Formula; Space group; Case; Theory; Calculated smallest direct gap [eV]
(11-20)-oriented ordered In0.75Ga0.25P0.25Sb0.75 surface; R3m; 11.1 Å thick film; HSE06 hybrid DFT; 1.169
(110)-oriented Ga2NP surface; Pmc21; 6.1 Å thick film; HSE06 hybrid DFT; 2.811